Simulation summary

clean amorphous InGaZnO$_{4}$, surface Zn atom (bonded to 3 O, and to Xe of the adsorbate; 1.9 Å below the adsorbate-free surface's top heavy atom) beside reacted XeF2 (split into Xe (on Zn) and 2 × F (on Ga)), coverage 0.86 per nm² / HSE06 ΔSCF on r²SCAN+rVV10 geometries (remark: its lab check passed, but had no case like this; one small patch, and a learned potential made the glass; its calibration, in a metal, may not carry over; other products may be lower) / core-level Zn 2p3/2 binding energy (from the vacuum level of the adsorbate-free surface, calibrated to one measured line) 1027.90 eV
hydroxylated wurtzite ZnO(0001), with 5.6 bridging OH per nm², surface Zn atom (bonded to 4 O, and to Cl of the adsorbate; 1.2 Å below the adsorbate-free surface's top heavy atom) beside reacted BCl3 (split into BCl (on O) and 2 × Cl (on Zn)), coverage 0.92 per nm² / r²SCAN ΔSCF on r²SCAN+rVV10 geometries (remark: its lab check passed, but had no case like this; the slab has an unscreened polarization field; the slab's own field lowers the top's lines by roughly 0.2 eV against the substrate's; its calibration, in a metal, may not carry over; other products may be lower) / core-level Zn 2p3/2 binding energy (from the vacuum level of the adsorbate-free surface, calibrated to one measured line) 1024.28 eV